Computed values

We ran HSE06 on a Pt–O defect pair (Pt_Si–O_i) in diamond cubic Si (charge +1, spin 1/2, about Cs symmetry, nucleus: Si with 4 Si at 2.35 to 2.36 Å, 5.84 Å from the atom with the most spin, mean of 2 alike) (remark: probably depends on the cell's size) and found that its net spin within the atom's Voronoi cell is 0.023 electrons, its local s-channel spin population (PAW-sphere projection) is 0.001 electrons, its atomic p spin population ρp (PAW sphere) is 0.010 electrons and its Nd↑ − Nd↓ in the atom's PAW sphere is 0.001 electrons.

When an O–F defect pair (O_C–F_i) in 4H-CSi (4H polytype, charge 0, spin 1/2, on the quasi-cubic site of C, about Cs symmetry, nucleus: Si with 4 C at 1.89 to 1.90 Å, 3.3 Å from the atom with the most spin) is calculated with r²SCAN on HSE06 geometries, the net spin within the atom's Voronoi cell is 0.021 electrons.

When an O–O defect pair (O_i–O_i) in baddeleyite-type HfO2 (charge -1, spin 1/2, about C1 symmetry, nucleus: Hf with 7 O at 2.05 to 2.25 Å, 3.02 Å from the atom with the most spin) is calculated with HSE06 (remark: this charge is never the stable one), the net spin within the atom's Voronoi cell is -0.010 electrons, the atomic p spin population ρp (PAW sphere) is -0.001 electrons and the Nd↑ − Nd↓ in the atom's PAW sphere is -0.009 electrons.